dangling bond of N3≡Ga• type near the Si3N4 interface with both polar faces of GaN, 0.6 Å into the GaN from its (0001) gallium-face interface with Si3N4 (interface 1) by r2SCAN meta-GGA (remark: one site in one model; a metastable level in HSE06; the same calculation in HSE06 failed its lab check on Si and SiC) → +1/0 trap level above the GaN valence band edge 1.97 eV
gas-phase dissociative electron attachment e⁻ + Mo(NtBu)2H2 → Mo(NtBu)H2⁻ + NtBu by B2GP-PLYP-D3(BJ)//ωB97X-D3(BJ) (remark: not checked against measurements; the double hybrid and the other functionals disagree) → thermochemical threshold Eth(0 K) 4.77 eV
the reaction Nb(CH3)3Cl2* → Nb(CH3)2Cl2* + CH3* on Si-terminated NbSi2(10-12) by RPBE//rev-vdW-DF2 (remark: the reactant is unbound in this method, so this means little) → Ea from the adsorbed reactant 0.15 eV
gaseous InOF, name: fluorooxoindium by ωB97X-D3(BJ) → zero point energy (ZPE) 0.110 eV
gaseous Rh(PF3)4⁻, singlet, anion of: tetrakis(trifluorophosphine)rhodium by ωB97X-D3(BJ) → Rh–P interatomic distance (central atom to ligand) 2.165 angstrom, P-Rh-P bond angle (min.) 109 °, widest P–Rh–P angle 110 °
RhCl(PF3)2(a) → Rh(PF3)2(a) + Cl(a) on the Rh(111) surface with a preadsorbed chlorine density of 6.4 atoms/nm², periodic surface cell of 1.57 square nanometres by rev-vdW-DF2 (remark: this method missed its lab check on clean surfaces' barriers; any barrier to entering the layer is left out) → TS energy vs. gas-phase reactant -1.47 eV
LiIrB (Fddd), r2SCAN structure, axes a < b < c by LAK + Boltzmann transport with a constant mean free path (remark: the same calculation in r2SCAN missed its lab check) → low-field ordinary Hall constant at 295 K for a field applied along the a direction (positive if hole-like) 18.2 ×10⁻¹⁰ m³/C, initial slope dρ_H/dB of the ordinary Hall resistivity for B ∥ b at 295 K (negative if electron-like) 15.5 ×10⁻¹⁰ m³/C, weak-field ordinary Hall constant at 295 K for a c-axis field (positive if hole-like) -23.0 ×10⁻¹⁰ m³/C, ordinary ⟨RH⟩ (295 K, B → 0, orientation average) 3.58 ×10⁻¹⁰ m³/C
bare Co(0001), reaction CoCp2 → Co(C5H5)* + C5H5* (CoCp2 = bis(cyclopentadienyl)cobalt), 0.84 nm² cell, gas at 10 Pa by transition-state theory on r2SCAN+rVV10 (remark: this method missed its lab check on sticking probabilities; from a constrained structure, not a true saddle; with estimated vibrations) → log10 kr (reverse reaction, kr in s⁻¹) at 250 °C -5.6, base-10 logarithm of the reactive sticking coefficient, 250 °C 0.0